Simulation summary

At the r2SCAN+DMFT at 600 K with a fixed double counting, paramagnetic level, FeB [Cmcm] (double counting: fixed, kelvin: 600) shows a DMFT spectral gap in the paramagnetic state of 0.0 eV. As measured, FeB (Pnma) has a band gap of 0 eV (a metal, no gap).

According to r2SCAN+DMFT at 600 K, paramagnetic, MnSrN₂ [I4̄2d] (double counting: following, bands: r2scan, kelvin: 600) has a DMFT spectral gap in the paramagnetic state of 0.0 eV, a long-lived local magnetic moment (DMFT) of 1.78 Bohr magnetons and a DMFT instantaneous local magnetic moment of 2.51 Bohr magnetons.

At the PBEsol+DMFT at 600 K with a fixed double counting, paramagnetic level, Mn₄TiHf [F4̄3m] (double counting: fixed, bands: pbesol, kelvin: 600) shows a DMFT spectral gap in the paramagnetic state of 0.0 eV, a mass enhancement m*/m from DFT+DMFT of 1.63, a Sommerfeld coefficient γ per formula unit from DMFT of 43.3 mJ/(mol K²), a maximum persistent local magnetic moment along one axis in the paramagnetic state (DMFT) of 0.64 Bohr magnetons and a largest unscreened (instantaneous) local moment along one axis within DMFT of 2.09 Bohr magnetons.

According to PBEsol+DMFT at 600 K with a fixed double counting, paramagnetic, FeScC₂ [P6₃/mmc] (double counting: fixed, bands: pbesol, kelvin: 600) has a DMFT spectral gap in the paramagnetic state of 0.0 eV, a mass enhancement m*/m from DFT+DMFT of 2.04, a Sommerfeld coefficient γ per formula unit from DMFT of 15.7 mJ/(mol K²), a maximum persistent local magnetic moment along one axis in the paramagnetic state (DMFT) of 0.93 Bohr magnetons and a largest unscreened (instantaneous) local moment along one axis within DMFT of 1.97 Bohr magnetons.